Calculated properties

## amorphous Ga-Zn mixed oxide with a molar Ga-to-Zn ratio of 1:2, O atom (bonded to 2 Ga and 1 Zn; 3.80 Å from the defect) at an O vacancy with one H 2.6 Å away (charge -1; as H on metal; the missing O was bonded to 4 Zn; the metals nearest to the vacant site are Zn at 1.5 Å, Zn at 1.6 Å, Zn at 1.8 Å, Zn at 2.1 Å and Zn at 3.5 Å)
r2SCAN meta-GGA results
remark: such values missed their lab check; a learned potential made the glass; metals trap two of the electrons, and in HSE06 such forms are almost never as stable as charge +1
C_Q (e²qQ/h) of ¹⁷O: 4.23 MHz
electric-field-gradient (EFG) asymmetry η: 0.82

## a free-standing (0001) film of 7 cation layers cut from wurtzite (P63mc) GaN, 2×2 cell, with 3 × (OH⁻ added on the positive face and H⁺ added on the negative face), doped with 1 In for Ga per 35 Å² cell, dopants in the outermost cation layer at the polarization's positive face
PBEsol on r2SCAN+rVV10 geometries results
remark: not checked against measurements
solution energy (taking up wurtzite InN and giving off wurtzite GaN): -0.751 eV per In

## In-Ga-Zn oxide (amorphous, 3:1:1 metal atomic ratio), In atom (with a share of the trapped electrons; neighbours O at 2.11, 2.16, 2.20 and 2.21 Å; nearest metal In at 2.71 Å; 2.74 Å from the defect) at interstitial H (charge -1; as a hydroxyl; nearest metals Zn at 2.4 Å, Zn at 2.7 Å, In at 2.7 Å, In at 2.9 Å and In at 2.9 Å)
HSE06 on r2SCAN geometries results
remark: such values missed their lab check, which had only other elements; a learned potential made the glass; metals trap two of the electrons, and in HSE06 such forms are almost never as stable as charge +1; includes a lasting rearrangement of the glass
¹¹⁵In NMR quadrupolar coupling parameter C_Q: 395 MHz
electric-field-gradient (EFG) asymmetry η: 0.63

## amorphous In-Ga-Zn oxide (In:Ga:Zn = 1:2:1), Ga atom (neighbours O at 1.87, 1.87, 1.89, 2.01 and 2.16 Å; nearest metal Zn at 2.83 Å; 2.48 Å from the defect) at an O vacancy (charge +2; the missing O was bonded to 2 Ga and 1 Zn; nearest metals Ga at 2.5 Å, Zn at 2.7 Å, Ga at 2.7 Å, Ga at 2.9 Å and Ga at 3.1 Å)
HSE06 ΔSCF on r2SCAN geometries results
remark: not checked against measurements; a learned potential made the glass; without the cell's charged background, about 0.2 eV higher per unit of positive charge
ΔEB(Ga 2p) with respect to the pristine-film Ga average: 0.82 eV

## a regular O atom (as a self-trapping site) near the interface of amorphous HfO2 on amorphous In3GaZn2O8, 4.3 Å into the amorphous In3GaZn2O8 from interface 2, at a site bonded to 3 In, Fermi level at the VBM of amorphous In3GaZn2O8
HSE06 hybrid DFT results
remark: one site in one model; not checked against measurements
charge-state 0 formation energy measured from the as-built neutral site: 0.00 eV

## ordered Hf0.5Zr0.5O2 [Pc], vacancy–vacancy complex (V_O–V_O), O site with Hf×2, Zr×1 at ⟨d⟩ = 2.11 Å plus O site with Hf×2, Zr×2 at ⟨d⟩ = 2.19 Å, spin moment 0 μB at q = +2, 1 μB at q = +1
HSE06 hybrid DFT results
ΔQ (+2/+1): 3.73 amu^½ Å
largest shift in atomic position between the relaxed +2 and +1 charge states: 0.35 Å

## pristine monoclinic HfO2(001), C atom (bonded to 3 H and In; one of 2 alike) of intact adsorbed InMe3, adsorption density 0.95 nm⁻²
PBEsol ΔSCF on r2SCAN+rVV10 geometries results
remark: not checked against measurements; the surface is metastable, as it has a lower form
C 1s XPS chemical shift vs. gas-phase In(CH3)3 (C bonded to 3 H and In): -0.10 eV

## bare W(110) slab, surface W atom (bonded to 10 W, and to Si of the adsorbate; 0.1 Å above the adsorbate-free surface's top heavy atom; one of 3 alike) beside reacted SiCl2 (split into ClSi (on W) and Cl (on W)), adsorption density 0.88 nm⁻²
r2SCAN+rVV10 results
remark: other products may be lower
smallest bond length d(W–W): 2.72 Å
longest W–W bond: 3.20 Å
distance from surface W to the bonded Si atom of the adsorbate: 2.86 Å